First-principles data

* BaSrF4 (space group R-3m): r²SCAN C11 102 GPa, C12 48.7 GPa, C13 48.2 GPa, C33 107 GPa, C44 30.6 GPa, C14 0.9 GPa
* BaYTe2 (space group R-3m): r2SCAN+rVV10 reflectivity at 450 nm 21 %, reflectivity at 550 nm 11 %, reflectivity at 633 nm 7 %, reflectivity at 650 nm 7 %